4-atom palladium cluster on the (111) surface of rhodium, lowest-energy flat-lying configuration by GGA-PBEsol -> shortest Pd-Pd distance within the cluster 2.70 Å, shortest distance to a surface Rh atom 2.60 Å, net Bader charge on the cluster -0.19 e, net Hirshfeld spin moment on the cluster 0.0 μB, adhesion energy against the free cluster frozen in this shape (positive if bound) 10.00 eV
Pd_5 cluster on monolayer MoTe₂, lowest-energy flat-lying configuration by r2SCAN+rVV10 -> shortest Pd-Pd distance within the cluster 2.67 Å, shortest distance to a surface Te atom 2.54 Å, net Bader charge on the cluster -0.75 e, net Hirshfeld spin moment on the cluster 0.0 μB, adhesion energy against the free cluster frozen in this shape (positive if bound) 8.06 eV